When the third transition state of the Si-Ge bond rupture mechanism in the wet etching of SiGe by aqueous OH⁻ (cluster model Si(OH)3-GeH3) (3 further explicit waters, etchant at 1 mol/L, associative path; at this point: H transfer) is calculated with B3LYP-D4/C-PCM, the r(Si–Ge_leaving) is 4.101 Å and the unsigned wavenumber of the imaginary mode is 1370 cm^-1.
When the first intermediate in the aqueous oxidation of the Si-Ge bond of Si(SiH3)2(OH)-GeH3 (a cluster model of SiGe) by H2O2 (3 further explicit waters, etchant at 1 mol/L, multistep oxidation; at this point: adduct) is calculated with B3LYP-D4/C-PCM, the r(Si–Ge_leaving) is 2.562 Å.
We ran B3LYP-D4/C-PCM on the intermediate in the aqueous oxidation of the Si-Ge bond of SiH2(OH)-Ge(SiH3)3 (a cluster model of SiGe) by peracetic acid (3 further explicit waters, etchant at 1 mol/L, multistep oxidation; at this point: adduct) and found that its r(Si–Ge_leaving) is 2.442 Å.
When the first transition state in the aqueous oxidation of the Si-Ge bond of SiH(GeH3)2-GeH3 (a cluster model of SiGe) by HO2⁻ (3 further explicit waters, etchant at 1 mol/L, multistep oxidation; at this point: Si-O forms) is calculated with B3LYP-D4/C-PCM, the r(Si–Ge_leaving) is 2.388 Å, the unsigned wavenumber of the imaginary mode is 83 cm^-1, the Si-O distance (forming bond) is 2.287 Å and the ∠(forming bond, bond to LG) is 84 °.
We ran B3LYP-D4/C-PCM on the third transition state of the Si-Ge bond rupture mechanism in the wet etching of SiGe by aqueous OH⁻ (cluster model SiH2(OH)-Ge(GeH3)3) (3 further explicit waters, etchant at 1 mol/L, associative path; at this point: H transfer) and found that its r(Si–Ge_leaving) is 4.052 Å and its unsigned wavenumber of the imaginary mode is 1191 cm^-1.
When the third transition state in the aqueous cleavage of the Si-Ge bond of Si(OH)3-GeH3 (a cluster model of SiGe) by water (3 further explicit waters, in pure water, associative path; at this point: H transfer) is calculated with B3LYP-D4/C-PCM, the r(Si–Ge_leaving) is 4.200 Å and the unsigned wavenumber of the imaginary mode is 714 cm^-1.
When the first intermediate in the aqueous cleavage of the Si-Ge bond of Si(OH)3-GeH3 (a cluster model of SiGe) by OH⁻ (3 further explicit waters, etchant at 1 mol/L, associative path; at this point: adduct) is calculated with B3LYP-D4/C-PCM, the r(Si–Ge_leaving) is 2.521 Å.
We ran B3LYP-D4/C-PCM on the first intermediate in the aqueous cleavage of the Si-Ge bond of Si(OSiH3)2(GeH3)-GeH3 (a cluster model of SiGe under its native oxide) by F⁻ (3 further explicit waters, etchant at 1 mol/L, associative path; at this point: adduct) and found that its r(Si–Ge_leaving) is 2.407 Å, its Si–F bond distance (new bond) is 1.826 Å and its angle between the newly formed bond and the leaving-group bond is 88 °.
When the third transition state of the Si-Ge bond rupture mechanism in the wet etching of SiGe by aqueous HF2⁻ (cluster model SiH2F-GeH3) (3 further explicit waters, etchant at 1 mol/L, associative path; at this point: Si-F forms and H transfer) is calculated with B3LYP-D4/C-PCM, the r(Si–Ge_leaving) is 4.342 Å, the unsigned wavenumber of the imaginary mode is 67 cm^-1, the Si-F distance (forming bond) is 2.429 Å and the ∠(forming bond, bond to LG) is 86 °.
When the second transition state in the aqueous oxidation of the Si-Ge bond of Si(OSiH3)2(GeH3)-GeH3 (a cluster model of SiGe under its native oxide) by peracetic acid (3 further explicit waters, etchant at 1 mol/L, multistep oxidation; at this point: Ge-O forms, Si-Ge breaks, O-O breaks and 2 H transfers) is calculated with B3LYP-D4/C-PCM, the r(Si–Ge_leaving) is 2.481 Å and the unsigned wavenumber of the imaginary mode is 419 cm^-1.
When aqueous SiHF2-GeH3 (before any attack on the bond shown by the dash) is calculated with B3LYP-D4/C-PCM, the r(Si–Ge_leaving) is 2.385 Å.
We ran B3LYP-D4/C-PCM on the third transition state in the aqueous cleavage of the Si-Ge bond of Si(GeH3)(OH)2-GeH3 (a cluster model of SiGe) by HO2⁻ (keeping its O-O bond) (3 further explicit waters, etchant at 1 mol/L, associative path; at this point: H transfer) and found that its r(Si–Ge_leaving) is 4.086 Å and its unsigned wavenumber of the imaginary mode is 1391 cm^-1.
When aqueous Si(OH)3-GeH3 (before any attack on the bond shown by the dash) is calculated with B3LYP-D4/C-PCM, the r(Si–Ge_leaving) is 2.386 Å.
We ran B3LYP-D4/C-PCM on the third intermediate in the aqueous cleavage of the Si-Ge bond of Si(OSiH3)(GeH3)2-GeH3 (a cluster model of SiGe under its native oxide) by HF2⁻ (3 further explicit waters, etchant at 1 mol/L, associative path; at this point: with the bond broken and a new group on the center) and found that its r(Si–Ge_leaving) is 5.162 Å.
When the first transition state in the aqueous oxidation of the Si-Ge bond of SiF3-GeH3 (a cluster model of SiGe) by peracetic acid (3 further explicit waters, etchant at 1 mol/L, multistep oxidation; at this point: Si-O forms and H transfer) is calculated with B3LYP-D4/C-PCM, the r(Si–Ge_leaving) is 2.381 Å, the unsigned wavenumber of the imaginary mode is 296 cm^-1, the Si-O distance (forming bond) is 2.092 Å and the ∠(forming bond, bond to LG) is 87 °.
When the first saddle point along the reaction coordinate for Si–Ge cleavage by OH⁻ in water (SiGe modeled as a Si(GeH3)2(OH)-GeH3 cluster) (3 further explicit waters, etchant at 1 mol/L, associative path; at this point: Si-O forms) is calculated with B3LYP-D4/C-PCM, the r(Si–Ge_leaving) is 2.392 Å, the unsigned wavenumber of the imaginary mode is 68 cm^-1, the Si-O distance (forming bond) is 2.608 Å and the ∠(forming bond, bond to LG) is 77 °.